- SbN2F5 (space group Immm), (011) surface, ending in F over F and SbF, from the bulk band edges: HSE06 electron affinity χ 5.49 eV
- (210) rock-salt ZnO surface, terminated by half a layer of ZnO over ZnO, from the bulk band edges: r2SCAN electron affinity χ 3.82 eV; vs expt.: ZnO (wurtzite, P63mc): electron affinity = 4.35 eV
- (121) ScYS3 surface (space group No. 62), terminated by S over 2 S, from the bulk band edges: HSE06 electron affinity χ 3.76 eV
- Ag2HgGeTeS3 (space group Cm), (110) surface, ending in half a plane of Hg over Te, from the bulk band edges: r²SCAN+rVV10 electron affinity χ 4.80 eV
- (011) CuMg2P2O8 surface (space group No. 2), terminated by Mg over O, from the bulk band edges: r2SCAN electron affinity χ 4.96 eV
- (010) double perovskite La2LiSbO6 surface, terminated by O over O and La, from the bulk band edges: r2SCAN electron affinity χ 1.61 eV
- (100) Ba3As4 surface (space group No. 43), terminated by As over As and 3 Ba, from the bulk band edges: r²SCAN+rVV10 electron affinity χ 2.57 eV
- (010) AlInCu2SeS3 surface (space group No. 1), terminated by Cu over S, from the bulk band edges: HSE06 electron affinity χ 4.16 eV
- (010) AlY3O6 surface (space group No. 36), terminated by 2 O over O, from the bulk band edges: r2SCAN electron affinity χ 2.09 eV
- (120) C14H16N2O8Zn surface (space group No. 2), terminated by HO over H, from the bulk band edges: HSE06 electron affinity χ 3.74 eV
- (100) In4As3P surface (space group No. 25), terminated by In2As2 over In2AsP, from the bulk band edges: HSE06 electron affinity χ 4.64 eV
- CaIr2P2 (space group P3221), (10-10) surface, ending in half a plane of P over Ca, from the bulk band edges: HSE06 electron affinity χ 3.00 eV
- vysotskite (PdS) (space group P42/m), (101) surface, ending in Pd over 2 S, from the bulk band edges: r2SCAN electron affinity χ 5.55 eV
- HP2-SiS2 (space group P21/c), (100) surface, ending in 2 S over Si, from the bulk band edges: r2SCAN electron affinity χ 4.07 eV
- (210) Cd3MgSe4 surface (space group No. 215), terminated by half a layer of Cd over half a layer of Se, Mg (out of MgCd) and 2 Se, from the bulk band edges: r²SCAN+rVV10 electron affinity χ 4.29 eV
- (101) Ca4P2O surface (space group No. 139), terminated by CaO over Ca, from the bulk band edges: r2SCAN electron affinity χ 1.00 eV